Computed values

formula	space group	theory	result	experiment
ordered Zr0.5Ti0.5O2	P2/c	r2SCAN+rVV10	mass density 5.34 g/cc; energy above the convex hull of competing phases -4 meV atom⁻¹; cohesive energy (E_coh) 7.31 eV atom⁻¹	Zr0.5Ti0.5O2 (orthorhombic, Pbcn): density 5.15 g/cm³ (theoretical density from unit cell)
TlTiVO5	Pnma	r2SCAN+U	calculated E_g^dir 2.08 eV	-
O8 Sb3 Ta1	P-1	r2SCAN+rVV10	magnetic moment per atom 0.00 μB/atom	-
Mn1 Ni2 O4	Cmmm	r2SCAN+U	bulk elastic modulus 155 GPa	-